Simulation summary

AgSe (space group P-1) was studied in r2SCAN, where its mean Bader charge (Ag) equals 0.29 e and its mean Bader charge (Se) equals -0.29 e.